r2SCAN+rVV10 run on brookite TiO2(001) (Pbca, free-standing slab, 6 cation layers), hkl for a 9.2 × 5.4 × 5.1 Å cell, 2 O_ads (peroxo) per 50 Å² cell per side (remark: not checked against measurements) finished: relaxation of the metal-layer spacing d_1,2 compared with the bulk crystal (first layer on the side with the higher vacuum energy level) = 0.8 %, relaxation of the metal-layer spacing d_2,3 compared with the bulk crystal (first layer on the side with the higher vacuum energy level) = -0.1 %, relaxation of the metal-layer spacing d_3,4 compared with the bulk crystal (first layer on the side with the higher vacuum energy level) = 0.1 %, relaxation of the metal-layer spacing d_4,5 compared with the bulk crystal (first layer on the side with the higher vacuum energy level) = -0.3 %, relaxation of the metal-layer spacing d_5,6 compared with the bulk crystal (first layer on the side with the higher vacuum energy level) = 1.1 %
r2SCAN on r2SCAN+rVV10 geometries run on amorphous SiO2 bearing 4.1 OH groups per square nanometer, C atom (in C12H31MoN4; bonded to 3 H and N; one of 4 alike) of reacted Mo(NtBu)2(NMe2)2 (turned into C12H31MoN4 (with H from the slab, on O)), surface coverage 0.34 nm⁻² (remark: one small patch, and a learned potential made the glass; the surface is metastable, as it has a lower form; other products may be lower) finished: Bader effective charge of carbon in the ground state = 0.33 e, atoms-in-molecules (AIM) charge on C with the core vacancy present and its charge counted = -0.75 e, Bader electron gain ΔN of the adsorbate in response to core ionization (overestimates the transferred charge) = 0.07, initial-state ΔBE(C 1s) range across like atoms (max − min) = 0.37 eV
rev-vdW-DF2 run on reaction AlH2(Cp)* → AlH(Cp)* + H* on Al/Rh-terminated RhAl(110) finished: length of the breaking Al-H bond in the transition state = 2.72 Å, transition-state imaginary-mode wavenumber with immobile slab atoms, sign dropped = 274 cm⁻¹, Q_ads^TS (Bader, net) = -0.07 e, ZPE(TS) − ZPE(reactant state) = -0.04 eV
DD-RSH-CAM run on monoclinic Al7InN8 (Cm), Co at an interstitial site, ordered phase of the alloy (remark: a lower state may be missing; less sure for a partly filled d or f shell; this method missed its lab check) finished: trap level Et − Ev (2+/+) = 2.73 eV, trap depth Ec − Et (2+/+) = 2.50 eV
PBE0-D3(BJ)//ωB97X-D3(BJ) run on gas-phase dissociative electron attachment e⁻ + In(acac)3 → In(acac)2 + acac⁻, acac: acetylacetonato (remark: not checked against measurements) finished: Eth (thermochemical, 0 K) = 1.04 eV
r2SCAN+rVV10//rev-vdW-DF2 run on reaction Ti(N(CH3)2)3Cp(g) + 3 AlH3(N(CH3)3)(g) → Al3Ti(s) + 3 N(CH3)3(g) + 3 CH3NCH2(g) + 3/2 C2H4(g) + 3/2 H2(g) + 2 CH4(g) (remark: this method missed its lab check, putting depositions too far uphill) finished: E_elec(products) − E_elec(reactants) = 2.06 eV, ΔrG at 200 °C, pi = 1 bar for every gas = -2.75 eV, ΔrG at 300 °C, pi = 1 bar for every gas = -3.74 eV, ΔrG at 400 °C, pi = 1 bar for every gas = -4.72 eV
r2SCAN + Landauer transport run on W at the (11-23)[1-100] symmetric tilt grain boundary in hcp Ru, substituting for Ru, 1.21 solute atoms per nm² (remark: this method missed its lab check on pure metals' clean boundaries; may not be converged) finished: excess specific resistance relative to the clean boundary = -0.005 fΩ m², area-normalized resistance = 0.645 fΩ m², mean electron reflectivity = 52.9 %, Landauer conductance per unit cross-sectional area = 0.8205 ×10¹⁵ S/m²
r2SCAN ΔSCF on HSE06 geometries run on SiO2 (nitrided) on SiC (4H polytype, polar planes), Si atom (bonded to 2 N at 1.79 to 1.82 Å and 2 C at 1.89 to 1.91 Å; 1.4 Å into the 4H-SiC from the interface at the C face (000-1) of 4H-SiC) in a stack (remark: atoms' shifts narrowly missed their lab check; one small model of the interface; the frozen core made Si's shifts 12% too large in test molecules) finished: ΔBE(Si 2p) vs. the 4H-SiC interior mean = 1.15 eV